Computed values

rock salt CdO(001) slab, 11.8 Å thick film; DFT-r2SCAN; surface energy γ 0.76 J/m² [measured: CdO (Fm-3m): mean surface energy 0.5 J/m² (rough surface enthalpy from heat of dissolution of powder, heat of solution calorimetry)]
Sr4Mg3Ag(110) slab (P4/mmm), 14.3 Å thick film; vdW-DF3-opt2 (remark: doubtful: it includes the strain energy of another functional's geometry); surface energy γ 0.58 J/m²
Ba2Ag3In6(10-10) slab (P-62m), 22.3 Å thick film; HISS (remark: doubtful: it includes the strain energy of another functional's geometry); surface energy γ 0.62 J/m²
Cd4S3Te(11-20) slab (R3m), 10.6 Å thick film; DFT-r2SCAN; surface energy γ 0.33 J/m²
Sb5Se8(001) slab (F-43m), 11.7 Å thick film; HSEsol (remark: doubtful: it includes the strain energy of another functional's geometry); surface energy γ 0.12 J/m²
Sc4Rh2NiGa(10-10) slab (R-3m), 6.5 Å thick film; PET-OMat-S (machine-learned potential); surface energy γ 1.38 J/m²
Ti4NbCo5 (P4/mmm), (110) surface, 8.2 Å film; PET-OMat-S (machine-learned potential); surface energy γ 1.76 J/m²
Sc3In2Se6 (C2/m), (010) surface, 17.3 Å film; r²SCAN+SOC (remark: doubtful: it includes the strain energy of another functional's geometry); surface energy γ 0.74 J/m²
BaZnTiSe4 (P4/nbm), (101) surface, 9.6 Å film; DFT-r2SCAN; surface energy γ 0.46 J/m²
Ni2AuSn(101) slab (I4/mmm), 8.8 Å thick film; DFT-r2SCAN; surface energy γ 1.07 J/m²
Fe2Pt3Ni(110) slab (P4/mmm), 7.6 Å thick film; DFT-PBEsol; surface energy γ 2.52 J/m²
Ga4AlN3P2(100) slab (C2), 15.4 Å thick film; DFT-HSE06 (remark: doubtful: it includes the strain energy of another functional's geometry); surface energy γ 2.07 J/m²